Simulation summary

Calculations on Ag substituting for In in TiAuIn2 (space group P4/mmm) (1 in 16) with r²SCAN yield a lattice constant a of 4.296 Å, a lattice constant c of 4.119 Å, a mean distance from the doped site to its 12 nearest neighbours of 2.968 Å and a change in volume per atom of -0.655 %.

With r²SCAN, we obtain for In2PdSc (space group Cmcm, orthorhombic) a lattice constant a of 4.375 Å, a lattice constant b of 10.28 Å, a lattice constant c of 7.308 Å, a density of 7.700 g/cm³, a mean distance to the nearest neighbour of 2.742 Å and a shortest distance between two atoms of 2.701 Å.

With GGA-PBEsol, we obtain for Cu_Pd in PPdSm (space group P63/mmc, hexagonal) (substitution level 1/8) a lattice constant a of 4.120 Å, a lattice constant c of 7.913 Å, a mean distance from the doped site to its 3 nearest neighbours of 2.303 Å and a change in volume per atom of -0.668 %.

Calculations on ordered In0.5Ga0.375Al0.125N (space group Cmm2, orthorhombic) with r²SCAN yield a lattice constant a of 6.683 Å, a lattice constant b of 6.688 Å and a lattice constant c of 9.462 Å.